amorphous InGaZnO4, In atom (bonded to 6 O at 2.13 to 2.21 Å), defect-free, quenched sample 6
functional: HSE06 on r2SCAN geometries
remark: such values missed their lab check, which had only other elements; a learned potential made the glass
nuclear quadrupole interaction constant C_Q(¹¹⁵In): 94 MHz